1. Pr3AlN(111) slab [Pm-3m, #221], N termination above Pr3Al: r2SCAN+rVV10 work function Φ 3.76 eV
2. padmaite (BiPdSe), (100) facet, BiSe termination above Pd: DFT (r2SCAN) work function Φ 4.58 eV
3. zirconium triiodide (ZrI3) [P6_3/mcm, #193], (10-10) facet, I termination above ZrI: r2SCAN+rVV10 work function Φ 3.90 eV
4. Ca2PdGe3(10-10) slab [P6/mmm, #191], 2 Ca termination above PdGe: DFT (r2SCAN) work function Φ 2.73 eV
5. Fe5SiB2(110) slab [I4/mcm, #140], B termination above Fe4B2: DFT (r2SCAN) work function Φ 4.94 eV
6. NdPt5(0001) slab [P6/mmm, #191], NdPt2 termination above 3 Pt: DFT (r2SCAN) work function Φ 4.65 eV
7. Ba3Sn5(001) slab [Cmcm, #63], a half-occupied layer of Sn termination above 2 Ba: DFT (r2SCAN) work function Φ 2.74 eV
8. Ca3Ru2O7 [P2/c], (010) surface, ending in 2 O over O: DFT (r2SCAN) work function Φ 4.13 eV
9. Fe2AlB2 MAB phase(001) slab, AlB2 termination above 2 Fe: DFT (r2SCAN) work function Φ 4.78 eV
10. CoSn-type RhPb(10-11) slab, a half-occupied layer of Rh termination above Pb: DFT (r2SCAN) work function Φ 4.30 eV
11. Ag2NiCr3Se8(10-11) slab [R-3m, #166], a half-occupied layer of Se termination above Ag: DFT (r2SCAN) work function Φ 5.55 eV
12. CuAl(20-1) slab [C2/m, #12], Al termination above Cu: DFT (r2SCAN) work function Φ 4.07 eV